DFT results

Task: estimate the transition-state theory on HSE06-D3(BJ)//r2SCAN+rVV10 result for the reaction SiCl4 → SiCl3* + Cl* on a-Al2O3 slab with 7.2 surface OH per nm² (1.11 nm² cell, gas at 10 Pa) (remark: r2SCAN+rVV10 missed its lab check on sticking probabilities; a higher saddle may lie on the way; includes a surface proton's move; one patch of a glass that a learned potential made; other bonds change too; the slab has a lower form; with estimated vibrations).
Answer: log10 of the rate constant of the reaction from the adsorbed state in s⁻¹ (250 °C) 10.6